Simulation summary

Task: estimate the r2SCAN ΔSCF on r2SCAN+rVV10 geometries result for a surface N atom (bonded to 2 H and Si, and to Cr of the adsorbate; donating an H bond to N; level with the adsorbate-free surface's top heavy atom) beside the adsorbed product of the step Cr(CO)6 → Cr(CO)5* + CO on β-Si₃N₄(0001) surface with 6.0 NH₂ and 6.0 NH groups per nm² (coverage 0.67 × 10¹⁴ cm⁻²) (remark: its lab check passed, but had no case like this; the product may have lower forms).
Answer: N 1s BE (vs. E_vac of the adsorbate-free surface, one-point calibration to experiment) 402.38 eV, ΔBE(N 1s) vs. the substrate peak 1.96 eV, initial-state term of ΔEB(N 1s) relative to the substrate line 1.51 eV and N 1s final-state shift vs. the substrate line 0.45 eV

Task: estimate the r2SCAN ΔSCF on r2SCAN+rVV10 geometries result for an N atom (in C6H19AlN3; bonded to 2 C and Al, and to Hf of the surface) of reacted Al(NMe2)3 (turned into C6H19AlN3 (with H from the slab, on Hf and O)) on amorphous HfO2 with 6.7 OH per nm² (coverage 0.84 per nm²) (remark: its lab check passed, but had no case like this; one small patch, and a learned potential made the glass; other products may be lower).
Answer: N 1s BE (vs. E_vac of the adsorbate-free surface, one-point calibration to experiment) 403.60 eV